We ran r2SCAN+rVV10 on the band of the Hf-S stretch of SH bonded to Hf (mixed with the torsion of SH bonded to Hf; one mode per cell) at the reacting site after the step O-HfI3* + H2S → O-HfI2(SH)* + HI (earlier: HfI4 binds at O-H and loses I as HI) on α-cristobalite SiO2(101) with 4.9 single silanols per nm² (1.6 nm² cell) (remark: such values missed their lab check in r2SCAN+rVV10; the product may have lower forms; less sure, as it couples to atoms that were held) and found that its harmonic normal-mode frequency is 337 cm^-1 and its harmonic freq. (deuterated, H → D) is 326 cm^-1.

We ran PBEsol on the band of the bend of OH bonded to Hf and Si (2 modes per cell) at the reacting site after the step O-H* + HfCl4 → O-HfCl3* + HCl on silicon (111) surface terminated with one OH group per outermost atom (supercell cross-section 1.2 nm²) (remark: an idealized termination; the product may have lower forms) and found that its intensity-weighted average harmonic wavenumber is 988 cm^-1.

We ran PBEsol on the band of the C-H stretch of CH2 bonded to Al and C (the higher in wavenumber of 2 such; one mode per cell) at the reacting site after the step O-H* + AlEt3 → O-AlEt2* + C2H6 on hydroxylated monoclinic HfO2(-111), with 2.3 terminal OH and 2.3 bridging OH per nm² (1.3 nm² cell) (remark: such values missed their lab check in r2SCAN+rVV10; the product may have lower forms) and found that its harmonic normal-mode frequency is 2932 cm^-1.

We ran rev-vdW-DF2 on the band of the skeletal bend at C bonded to three C and Ru (mixed with the rock of CH3 bonded to C; the highest in wavenumber of 3 such; one mode per cell) at the reacting site after the step Ru(dmbd)(CO)3 → Ru(dmbd)(CO)2* + CO* (dmbd = 2,3-dimethylbutadiene) on bare molybdenum (110) substrate (supercell cross-section 1.1 nm²) (remark: such values missed their lab check in r2SCAN+rVV10; the product may have lower forms) and found that its harmonic normal-mode frequency is 582 cm^-1.